Calculated properties

1. Ge5SSe3Te (R3m): DFT-PBEsol bulk modulus K 49 GPa
2. ScAg3As2O8 (C2/m): DFT-PBEsol bulk modulus K 101 GPa
3. Ni4InSn7 (P-43m): MACE-MPA-0 (machine-learned potential) bulk modulus K 74 GPa
4. Zn2HgPI3 (Pm): DFT-PBEsol bulk modulus K 21 GPa
5. Cs4K2Rb2SeS3 (Fmm2): DFT-PBEsol bulk modulus K 16 GPa
6. TaVCN (P-3m1): DFT-PBEsol bulk modulus K 316 GPa
7. HfZr2Ti3N6 (C2/m): DFT-PBEsol (remark: doubtful: it relaxed to a cell whose proportions differ from the given one's by over 8%) bulk modulus K 278 GPa
8. CaFeOTe (P2_1/m): PET-OMat-S+D3(BJ) (machine-learned potential) bulk modulus K 56 GPa
9. Fe4Si3Ge (Im-3m): DFT-PBEsol bulk modulus K 246 GPa
10. Cu4SnBi (F-43m): DFT-HSE06 bulk modulus K 89 GPa
11. CaMnS2O8 (C2/m): DFT-PBEsol bulk modulus K 56 GPa
12. NaMgVO4 (Cmcm): PET-OMAD-S (machine-learned potential) bulk modulus K 90 GPa
13. Ti3GaC (Pm-3m): SG4 bulk modulus K 165 GPa
14. Zr2AlIn (I4/mmm): MACE-MPA-0 (machine-learned potential) bulk modulus K 98 GPa
15. NiCu3 (Pmmm): PET-OMAD-S (machine-learned potential) bulk modulus K 166 GPa
16. NaCaYF6 (P3): DFT-r2SCAN bulk modulus K 89 GPa